DFT results

Ti2ZrNbGe2Si6 [C222], -0.8% biaxial strain in the (010) plane
functional: PW91
D(E) averaged from about 0.4 eV below to about 0.4 eV above EF: 0.297 states/eV per atom

Mg2Hg3Zn3S8 [P3m1, no. 156]
functional: PW91
hole effective mass mh* harmonically averaged over directions: 0.311 m_0

SnGeO4 [Pmn21]
functional: PBEsol
hole effective mass mh* harmonically averaged over directions: 1.432 m_0

CaWO4 [I41/amd]
functional: PET-MAD-S 1.6 (machine-learned potential)
single-crystal elastic constant C44: 26.86 GPa
VRH Poisson's ratio: 0.331
speed of sound (longitudinal, polycrystalline): 4.768 km/s
S-wave velocity of the polycrystalline material: 2.396 km/s
Debye temperature from elastic constants: 323.8 K
measured: CaWO4 (tetragonal, I41/a): Poisson's ratio 0.293 (295 K, Hill average of single-crystal elastic constants), longitudinal speed of sound 4.553 km/s (295 K, Hill average of single-crystal elastic constants), transverse speed of sound 2.472 km/s (293 K, Hill average of measured adiabatic single-crystal elastic constants), Debye temperature 349.5 K (293 K, from elastic constants, Hill average of measured adiabatic single-crystal elastic constants)

HfSnTe4, atomically thin sheet
functional: PBEsol
lowest zone-center optical phonon frequency (negative if imaginary): 10.84 cm^-1

In2GaAs3 [I-4m2, no. 119]
functional: SCAN
average volume per atom: 26.3 Å³/atom

LiZn4PBi2 [P4/mmm, no. 123], at 4.5 GPa
functional: PET-MAD-S 1.6 (machine-learned potential)
average volume per atom: 24.2 Å³/atom

SrAl2TiO6 [R32, no. 155], at 1.5 GPa
functional: GLLB-SC
calculated band gap: 3.49 eV

EuLa2Te4 [I-42d, no. 122]
functional: PBE+U
average volume per atom: 33.2 Å³/atom

SnSiO4 [Cmmm, no. 65], -0.5% biaxial strain in the (010) plane
functional: SevenNet-l3i5 (machine-learned potential)
average volume per atom: 10.1 Å³/atom

Li2DyIn [Fm-3m, no. 225]
functional: r²SCAN+rVV10
spin polarization near EF: -88.35 %
max. atomic spin moment ms: 4.512 μB

rock-salt cesium bromide
functional: r²SCAN
CBM effective mass: 0.39 m_0